Calculated properties

When an ordered monolayer of the aminosilane C22H49NSi (O-H* + R-SiMe2(NMe2) → O-SiMe2R* + HNMe2, R = octadecyl) on 4H-SiC(0001), with one OH on each top Si atom (2.44 molecules per nm², 1 per cell) is calculated with rev-vdW-DF2 (remark: this kind of calculation missed its lab check; on the hexagonally stacked one of this polytype's two terraces), the SAM thickness (uncoated surface's top atom to molecules' top atom, H atoms excluded) is 13.1 Å.
We ran r2SCAN+rVV10 on one Sb atom on free-standing monolayer 1H-WS2 with two neighbouring S vacancies in the upper face (remark: not checked against measurements) and found that its penetration barrier from above, relative to the landing site is 7.08 eV and its ΔE‡ for upward passage through the sheet, relative to the landing site on the lower face is 4.30 eV.
When an O atom (bonded to 4 In at 2.12 to 2.27 Å) in a-In-Ga-O (cation ratio In:Ga = 2:1) (defect-free, quenched sample 2) is calculated with HSE06 on r2SCAN geometries (remark: such values missed their lab check; a learned potential made the glass), the C_Q(¹⁷O) is 2.76 MHz.
We ran r2SCAN on H_i in a-In-Ga-Zn-O (In:Ga:Zn = 1:3:6) (154-atom sample no. 6) (remark: a learned potential made the glass; not checked against measurements; the RPA puts such levels lower in energy) and found that its E_CBM − ε(+1/-1) for the lowest-energy site at each q (hydride only at q = -1) is -0.77 eV and its trap depth below EC of the (+1/-1) level, with the energetically preferred site taken for each charge is -0.51 eV.
We ran rev-vdW-DF2 on the band of the C-H stretch of CH2 bonded to C and N (the lower in wavenumber of 2 such; one mode per cell) at the reacting site after the step O-H* + Hf(NEtMe)4 → O-Hf(NEtMe)3* + HNEtMe on OH/H-terminated Si(100)-(2×1) (one of each per dimer, all OH on the same side of the dimer row) (1.2 nm² cell) (remark: the product may have lower forms) and found that its ω_harm is 2847 cm^-1.
We ran HSE06 ΔSCF on r2SCAN geometries on As on C's site next to N on C's site in C [Fd-3m] (charge 0, atom: As with 1 N at 1.70 Å and 4 C at 1.79 to 2.26 Å, part of the defect) (remark: such values missed their lab check) and found that its As 3d binding energy minus that of arsenic substituting for carbon in charge state +1 is -1.56 eV.
We ran ωB97X-D3(BJ) on gaseous PhCOOH⁻ (doublet, anion of: benzoic acid) and found that its ZPE correction is 3.063 eV.
When MoO2F(a) → MoOF(a) + O(a) on the Mo(321) facet is calculated with optB88-vdW//rev-vdW-DF2 (remark: the same calculation in rev-vdW-DF2 missed its lab check), the Ea from the adsorbed reactant is 0.68 eV.
When a C atom (bonded to O and Co; one of 2 alike) of intact adsorbed CoCp(CO)2 on bare alpha-Al2O3 (0001) (coverage 0.73 per nm²) is calculated with r2SCAN on r2SCAN+rVV10 geometries (remark: less sure, as electrons probably drifted into a level that the hole pulls down), the final-state Bader charge of C, including the core-hole charge is 0.35 e and the Bader electrons gained by the adsorbate upon core-hole creation (overestimates the charge transfer) is 0.14.
We ran PBEsol on antipolar orthorhombic (Pbca) ZrO2 doped with 3.12 cat.% Ba, charge-compensated by oxygen vacancies on 1.56% of the O sites (clamped to the polar phase's (111) plane at +2% biaxial strain, in its own lowest orientation, one quasi-random Zr31BaO63 cell) (remark: not checked against measurements) and found that its relative energy with respect to the ferroelectric Pca2_1 film is -0.2 meV per formula unit.
We ran rev-vdW-DF2//r2SCAN+rVV10 on the ligand transfer O* + NbCl5 → O-NbCl4* + Cl*, which hands Cl to a top In atom (originally bonded to 5 O) on bare bixbyite In2O3(111) (1.78 nm² cell) (remark: not checked against measurements; a higher saddle may lie on the way) and found that its ΔE‡ relative to the adsorbed state is 1.08 eV and its transition-state energy vs. reactants at infinite separation is -1.28 eV.
We ran DD-PBE0 on N on O's site in amorphous InGaZnO4 (cooled at 3 K/ps) (at an O site originally bonded to In at 2.06 Å, In at 2.09 Å, In at 2.10 Å) (remark: a learned potential made the glass; not checked against measurements, and a related check on crystals missed; one site in one model) and found that its (+/−) CTL below the CBM is 1.20 eV and its (+/−) CTL above the VBM is 2.38 eV.
When a free-standing (001) film of 6 cation layers cut from polar orthorhombic (Pca21) Hf0.5Zr0.5O2 (polar axis c, Hf and Zr in alternate planes, 1×2 cell, with 1 × (F⁻ added on the positive face and O replaced by F on the negative face) per 53 Å² cell) is calculated with r2SCAN on r2SCAN+rVV10 geometries (remark: not checked against measurements; includes the effect of the field from its faces' net charge), the slab excess energy over the bulk crystal and isolated HF and H2O at 0 K, divided by the combined area of both faces is 1.456 J m⁻² and the total energy referenced to the monoclinic (P21/c) bulk crystal and isolated HF and H2O at T = 0 K is 455.8 meV per cation.
We ran transition-state theory on HSE06-D3(BJ)//r2SCAN+rVV10 on the reaction O-H* + AlMe3 → O-AlMe2* + CH4 (AlMe3 = trimethylaluminium) at a full inhibitor layer of bis(dimethylamino)dimethylsilane (bound by SiMe2(NMe2)2 + H* → SiC4H12N* + C2H7N; 2.1 per nm²) on a-SiO2 slab with 4.1 surface OH per nm² (1.45 nm² cell, gas at 10 Pa) (remark: not checked against measurements; one patch of a glass that a learned potential made; the slab has a lower form; with estimated vibrations) and found that its common logarithm of the net per-site reaction rate in s⁻¹ at 150 °C, competition from other reactions ignored is -2.8, its common logarithm of the net per-site reaction rate in s⁻¹ at 250 °C, competition from other reactions ignored is -2.4 and its common logarithm of the net per-site reaction rate in s⁻¹ at 350 °C, competition from other reactions ignored is -2.3.
We ran HISS on oxygen-vacancy–fluorine complex near the interface of an amorphous HfO2 film on amorphous InGaZn4O7 (6.7 Å into the amorphous InGaZn4O7 from interface 1) (remark: one site in one model; shallow levels aren't counted) and found that its Fermi-level-independent charge state in the band gap of amorphous InGaZn4O7 is 1 e.
We ran detailed balance with unit sticking on rev-vdW-DF2 on AlCl adsorbed on Ir(111) (remark: this method missed its lab check on binding energies) and found that its lg(k_des/s⁻¹) at T = 200 °C is -21.3, its lg(k_des/s⁻¹) at T = 300 °C is -14.9 and its lg(k_des/s⁻¹) at T = 400 °C is -10.4.